First-principles data

[r2SCAN] zirconium zinc indium carbide (Zr₄ZnInC₂) [No. 187], (112̄0)-oriented surface, thickness t = 6.6 Å: mean distance to the nearest neighbour = 2.313 Å, distance between the film's outermost nuclei = 4.938 Å, shortest distance between two atoms = 2.131 Å